- Mg4S2SeTe [P3m1], neutral Te vacancy, 32-atom cell, from the pure elements: PBE formation energy 2.76 eV
- Al1 Ga5 P3 Sb3 [P3m1]: WC formation energy -0.20 eV per atom
- PbHgSe2 [R3m]: PBEsol+D3 calculated smallest direct gap 0.778 eV
- W, slab cut parallel to the (001) plane, approximately 14 Å thick, with Mo on the outermost W sites: PBE density of states within about 0.2 eV of the Fermi level 0.714 states/eV per atom
- Ge1 Mg1 O6 Si1 Zn1 [R3], neutral germanium-on-magnesium antisite defect, periodic cell with 40 atoms: PBE mean outward shift of the defect site's first shell of neighbours 0.109 Å, largest shift of a host atom 0.147 Å
- As2 Co1 Li2 Mn1 [P-4m2]: PBE (remark: doubtful) lattice constant a 3.808 Å, lattice constant c 6.227 Å, density 5.106 g/cm³, mean distance to the nearest neighbour 2.493 Å, shortest distance between two atoms 2.395 Å
- Cd1 S1 [Imm2], +0.75% biaxial strain in the (110) plane: PBEsol lattice constant a 4.095 Å, lattice constant b 4.155 Å, lattice constant c 5.877 Å
- B3 Ga1 Sb4 [P-43m]: PBEsol density 6.013 g/cm³, mean distance to the nearest neighbour 2.344 Å, lattice constant a 5.459 Å, mean distance from Sb to its 4 nearest neighbours 2.367 Å
- Co1 Na2 O4 Sn1 [C2/m]: CHGNet 0.3.0 (machine-learned potential) shear modulus (Hill average) 24.36 GPa, Young's modulus (Hill average) 65.83 GPa, Poisson's ratio (Hill average) 0.351, longitudinal speed of sound in a polycrystal 4.591 km/s, transverse speed of sound in a polycrystal 2.198 km/s, elastic Debye temperature 322.9 K
- S1 Se2 Sn2 Te1 [P2/m], two-dimensional crystal, layer number N = 1: HSE06 (remark: doubtful) work function 5.20 eV
- Hf1 N5 Ti1 Zr3 [Imm2]: r2SCAN (remark: doubtful: it includes the strain energy of another functional's geometry) formation energy -1.96 eV per atom
- ordered Zr0.5Ti0.5Br [P3m1]: LDA calculated band gap 0.00 eV
- Pt1 Se2, two-dimensional crystal: PBE ionization potential 5.78 eV
- bcc In: PBE density of states within about 0.2 eV of the Fermi level 0.467 states/eV per atom, mean Fermi velocity 15.08 10⁵ m/s
- Pb2 S2 Se1 Sn1 [P3m1]: SevenNet-0 (machine-learned potential) (remark: without LO-TO splitting) highest zone-center phonon frequency 217 cm⁻¹
- Sb2 Sn1 Te4 [R-3m], two-dimensional crystal, layer number N = 1: rev-vdW-DF2 cleavage energy 0.37 J/m²
- SiGe3S8 [C2]: PBE mean distance from Ge to its 4 nearest neighbours 2.261 Å
- HgGaAlO4 [R3m], (11-20) surface, 6.3 Å film: LDA calculated band gap 1.59 eV
- Ga1 Hf2 Sb3 [P-4m2], tungsten dopant on a hafnium site, W doping level: 25%: r2SCAN lattice constant a 3.881 Å, lattice constant c 8.494 Å, mean distance from the doped site to its 9 nearest neighbours 2.916 Å, change in volume per atom -3.322 %
- ordered Mg0.25Hg0.75S [P3m1]: PBE0 calculated band gap 1.76 eV
- Fe3 Mo3 N1 [Fd-3m], neutral molybdenum self-interstitial, 28 atoms per supercell, pure elements as reference: SevenNet-l3i5 (machine-learned potential) (remark: not the ground state) formation energy 4.90 eV
- Pd1 S6 Ta2 [C2/m], two-dimensional crystal, 2-layer slab: rev-vdW-DF2 mean distance to the nearest neighbour 2.411 Å, height between the outermost atoms 9.519 Å, mean spacing of the layers 5.862 Å
- ordered Ba0.75Sr0.25S [Pm-3m], magnesium dopant on a strontium site, 1 out of 4: revPBE (remark: doubtful) substitution energy 2.57 eV
- Cr1 Mn2 O6 [Cmce], two-dimensional crystal, 2-layer slab: PBE+D3(BJ) ionization potential 7.24 eV